Simulation summary

Calculations on an O vacancy (charge 0; 1.1 Å into the amorphous Al2O3 from the interface at the Ga face (0001) of GaN; nearest its centre are Al at 1.7 Å, Ga at 1.8 Å and Al at 2.2 Å) in a stack of Al2O3 on (0001)-oriented GaN with PBEsol on HSE06 geometries (remark: atoms' shifts narrowly missed their lab check; one small model of the interface; the glass has partly ordered) yield an initial-state Ga 2p BE with the defect minus that without it, for one atom 3.4 Å from the defect center of -0.04 eV, an initial-state Al 2p BE with the defect minus that without it, for one atom 3.5 Å from the defect center of 0.21 eV and an initial-state Al 2p BE with the defect minus that without it, for one atom 3.6 Å from the defect center of 0.07 eV.